We ran optB88-vdW on a bromine-on-selenium substitution in MgSe2 (space group P63/mmc) (1 out of 16) and found that its mean density of states in a window of roughly ±0.4 eV centred on EF is 0.237 states/eV per atom. When TaAsO5 (space group C2/c) is calculated with DFT-PBEsol, the formation energy is -2.08 eV per atom. When the (11-20) surface of In2Ga2AlP5 (space group R3m) (4.0 Å film) is calculated with revPBE+D3(BJ) (remark: doubtful: it includes the strain energy of another functional's geometry), the E_surf is 0.88 J/m^2. We ran DFT (r2SCAN) on Ge7Si5 (space group R3) and found that its calculated widest DOS gap near the Fermi level EF is 0.525 eV and its calculated E_gap (HOMO-LUMO) is 0.525 eV.